{"compound": "ZnAg2SiTe4", "space_group": "No. 121", "method": "r2SCAN+rVV10", "shear modulus [GPa]": 16, "Young's modulus [GPa]": 43}